Crystal & Symmetry & System & Functional & Result \\
\hline
(10$\bar{1}$) TiNb$_2$C$_2$ surface & C2/c & - & the study of adsorption in HSE06+D4 (starting from r²SCAN's structures) & E$_{ads}$(O) from HSE06+D4 -2.93 eV \\
(010) Ag$_2$HgGeTe$_3$Se surface & Cm & - & the study of adsorption in HSE06+D4 (starting from r²SCAN+rVV10's structures) & E$_{ads}$(O) from HSE06+D4 1.37 eV; E$_{ads}$(S) from HSE06+D4 0.20 eV; ΔE_O* − ΔE_S* at the HSE06-D4 level 1.169 eV \\
(10$\bar{1}$0) Zr$_2$InN MAX phase surface & - & - & the study of adsorption in HSE06+D4 (starting from r²SCAN's structures) & E$_{ads}$(O) from HSE06+D4 -1.93 eV \\
(001) MgV$_4$Ru$_5$ surface & P4/mmm & - & the study of adsorption in HSE06+D4 (starting from r²SCAN's structures) & E$_{ads}$(O) from HSE06+D4 -1.43 eV \\
AgAuS & P21/m & (100) surface, slab: large & the study of adsorption in HSE06+D4 (starting from r²SCAN's structures) & E$_{ads}$(O) from HSE06+D4 2.64 eV; E$_{ads}$(S) from HSE06+D4 0.85 eV; ΔE_O* − ΔE_S* at the HSE06-D4 level 1.788 eV \\
(201) Hg$_2$Ge$_2$AsP$_3$ surface & C2 & - & the study of adsorption in HSE06+D4 (starting from r²SCAN's structures) & E$_{ads}$(O) from HSE06+D4 0.42 eV \\
(110) TiTa$_8$ surface & I4/mmm & - & the study of adsorption in HSE06+D4 (starting from r²SCAN's structures) & E$_{ads}$(O) from HSE06+D4 -3.13 eV \\
(20$\bar{1}$) Nb$_2$NiSi$_2$ surface & C2/m & - & the study of adsorption in HSE06+D4 (starting from r²SCAN's structures) & E$_{ads}$(O) from HSE06+D4 -0.972 eV \\
Sc5GeTe4 & C2/m & (31-2) surface & the study of adsorption in HSE06+D4 (starting from r²SCAN's structures) & E$_{ads}$(O) from HSE06+D4 -1.115 eV \\
(20$\bar{1}$) CuTa$_2$Te$_4$ surface & C2/m & - & the study of adsorption in HSE06+D4 (starting from r²SCAN's structures) & E$_{ads}$(O) from HSE06+D4 0.077 eV \\
(0001) ZrTi$_2$Ni$_9$ surface & R$\bar{3}$m & - & the study of adsorption in HSE06+D4 (starting from r²SCAN's structures) & E$_{ads}$(O) from HSE06+D4 -1.12 eV; E$_{ads}$(N) from HSE06+D4 -0.43 eV; ΔE_N* − ΔE_O* at the HSE06-D4 level 0.70 eV \\
CaAgSb & Pnma & (210) surface & the study of adsorption in HSE06+D4 (starting from r²SCAN's structures) & E$_{ads}$(O) from HSE06+D4 0.01 eV; E$_{ads}$(S) from HSE06+D4 -0.94 eV; ΔE_O* − ΔE_S* at the HSE06-D4 level 0.956 eV \\
(110) chalcopyrite CdSnAs$_2$ surface & I$\bar{4}$2d & - & the study of adsorption in HSE06+D4 (starting from r²SCAN+rVV10's structures) & E$_{ads}$(O) from HSE06+D4 1.30 eV; E$_{ads}$(S) from HSE06+D4 0.01 eV; ΔE_O* − ΔE_S* at the HSE06-D4 level 1.29 eV \\
(0001) MgBe$_2$P$_2$ surface & P$\bar{3}$m1 & - & the study of adsorption in HSE06+D4 (starting from r²SCAN's structures) & E$_{ads}$(O) from HSE06+D4 0.64 eV; E$_{ads}$(S) from HSE06+D4 -0.20 eV; ΔE_O* − ΔE_S* at the HSE06-D4 level 0.839 eV \\
(100) MgBe$_2$Se$_3$ surface & Cmc2$_1$ & - & the study of adsorption in HSE06+D4 (starting from r²SCAN+rVV10's structures) & E$_{ads}$(O) from HSE06+D4 1.02 eV; E$_{ads}$(S) from HSE06+D4 0.59 eV; ΔE_O* − ΔE_S* at the HSE06-D4 level 0.428 eV \\
(001) Ca$_2$CdN$_2$ surface & I4/mmm & - & the study of adsorption in HSE06+D4 (starting from r²SCAN's structures) & E$_{ads}$(O) from HSE06+D4 0.909 eV \\
(110) cementite-type Pd$_3$P surface & - & - & the study of adsorption in HSE06+D4 (starting from r²SCAN's structures) & E$_{ads}$(O) from HSE06+D4 0.46 eV \\
In2AsP & P-4m2 & (112) surface & the study of adsorption in HSE06+D4 (starting from r²SCAN+rVV10's structures) & E$_{ads}$(O) from HSE06+D4 0.99 eV; E$_{ads}$(S) from HSE06+D4 0.12 eV; ΔE_O* − ΔE_S* at the HSE06-D4 level 0.873 eV \\
(121) PtS surface & P4$_2$/m & - & the study of adsorption in HSE06+D4 (starting from r²SCAN+rVV10's structures) & E$_{ads}$(O) from HSE06+D4 1.46 eV; adsorption energy E$_{ads}$ of CO calculated using HSE06 with the D4 dispersion correction -1.97 eV; HSE06-D4 adsorption energy of O relative to that of CO 3.43 eV \\
(102) stannite CuZn$_2$GaSe$_4$ surface & - & - & the study of adsorption in HSE06+D4 (starting from r²SCAN's structures) & E$_{ads}$(O) from HSE06+D4 2.19 eV; E$_{ads}$(S) from HSE06+D4 0.57 eV; ΔE_O* − ΔE_S* at the HSE06-D4 level 1.616 eV \\
(110) Sr$_2$PdAl$_2$ surface & C2/c & - & the study of adsorption in HSE06+D4 (starting from r²SCAN's structures) & E$_{ads}$(O) from HSE06+D4 -2.43 eV \\
monoclinic SnHgCu$_2$Te$_2$Se$_2$ (100) & C2 & - & the study of adsorption in HSE06+D4 (starting from r²SCAN+rVV10's structures) & E$_{ads}$(O) from HSE06+D4 1.88 eV; E$_{ads}$(S) from HSE06+D4 0.78 eV; ΔE_O* − ΔE_S* at the HSE06-D4 level 1.105 eV \\
HgZn3Te4 & Pmn21 & (010) surface & the study of adsorption in HSE06+D4 (starting from r²SCAN+rVV10's structures) & E$_{ads}$(O) from HSE06+D4 2.08 eV; E$_{ads}$(S) from HSE06+D4 0.50 eV; ΔE_O* − ΔE_S* at the HSE06-D4 level 1.583 eV \\
(100) rock-salt HfN surface & - & - & the study of adsorption in HSE06+D4 (starting from r²SCAN's structures) & E$_{ads}$(O) from HSE06+D4 -1.34 eV \\
(110) CeThCN surface & P4/mmm & - & the study of adsorption in HSE06+D4 (starting from r²SCAN's structures) & E$_{ads}$(O) from HSE06+D4 -1.41 eV \\
(010) AgZnGaTe$_3$ surface & Cm & - & the study of adsorption in HSE06+D4 (starting from r²SCAN's structures) & E$_{ads}$(O) from HSE06+D4 1.62 eV; E$_{ads}$(S) from HSE06+D4 0.31 eV; ΔE_O* − ΔE_S* at the HSE06-D4 level 1.312 eV \\
HgGa4Sb4Te & R3m & (11-20) surface & the study of adsorption in HSE06+D4 (starting from r²SCAN+rVV10's structures) & E$_{ads}$(O) from HSE06+D4 0.83 eV; E$_{ads}$(S) from HSE06+D4 -0.40 eV; ΔE_O* − ΔE_S* at the HSE06-D4 level 1.234 eV \\
(11$\bar{2}$0) ZnAlAsSe surface & R3m & - & the study of adsorption in HSE06+D4 (starting from r²SCAN+rVV10's structures) & E$_{ads}$(O) from HSE06+D4 0.20 eV \\
(010) ZrNb$_2$C$_3$ surface & Immm & - & the study of adsorption in HSE06+D4 (starting from r²SCAN's structures) & E$_{ads}$(O) from HSE06+D4 0.08 eV \\
Sc2TiN3 & I4/mmm & (001) surface & the study of adsorption in HSE06+D4 (starting from r²SCAN's structures) & E$_{ads}$(O) from HSE06+D4 0.09 eV \\
(0001) Bi$_2$Sn$_3$Te$_6$ surface & R$\bar{3}$m & - & the study of adsorption in HSE06+D4 (starting from r²SCAN's structures) & E$_{ads}$(O) from HSE06+D4 2.11 eV; E$_{ads}$(S) from HSE06+D4 0.77 eV; ΔE_O* − ΔE_S* at the HSE06-D4 level 1.339 eV \\
(010) Cu$_2$ZnSiTeSe$_3$ surface & Cm & - & the study of adsorption in HSE06+D4 (starting from r²SCAN's structures) & E$_{ads}$(O) from HSE06+D4 0.63 eV; E$_{ads}$(S) from HSE06+D4 -0.18 eV; ΔE_O* − ΔE_S* at the HSE06-D4 level 0.81 eV \\